We ran LDA on RbKCl2 [Fm-3m, cubic] and found that its mean electron mass is 0.35 electron masses.

We ran HSE06 on MgY2HfO6 [R-3, rhombohedral] and found that its mean electron mass is 0.60 electron masses.

We ran MGGAC on K2CaSn2S4 [C2/m] and found that its mean electron mass is 0.49 electron masses.

When Pb2Sn2ZnTe5 [P3m1, trigonal] is calculated with LDA (remark: doubtful), the mean electron mass is 0.15 electron masses.

When InGaAs2O8 [C2] is calculated with PBEsol, the mean electron mass is 0.45 electron masses.

When Sc2YAl2N5 [R-3m, rhombohedral] is calculated with PBEsol, the mean electron mass is 0.30 electron masses.

When Ca2PdO4 [Cmmm, orthorhombic] is calculated with r2SCAN, the mean electron mass is 1.38 electron masses.

When MgAg2SnSe3Te [Cm, monoclinic] is calculated with HSE06, the mean electron mass is 0.13 electron masses.

When CsKRb2Mg4P4 [I4mm, tetragonal] is calculated with AM05, the mean electron mass is 0.19 electron masses.

We ran HISS+SOC on MgInNO [Pmc2_1, orthorhombic] and found that its mean electron mass is 0.24 electron masses.

We ran LDA on In2AlGa2P4As [Cm, monoclinic] and found that its mean electron mass is 0.09 electron masses.

When Ba3SnS4 [Pmm2, orthorhombic] is calculated with HSE12s+SOC, the mean electron mass is 0.39 electron masses.